formula, method, remark, "electronic energy change of the reaction, ΔE [eV]", "reaction free energy ΔG(T = 200 °C, p_i = 1 bar for each gas) [eV]", "reaction free energy ΔG(T = 300 °C, p_i = 1 bar for each gas) [eV]", "reaction free energy ΔG(T = 400 °C, p_i = 1 bar for each gas) [eV]"
MoCl4 (g) + 2 CH3OH (g) = Mo (s) + 2 HCHO (g) + 4 HCl (g), rev-vdW-DF2, "this method missed its lab check, putting depositions too far uphill", 2.79, 0.51, 0.14, -0.23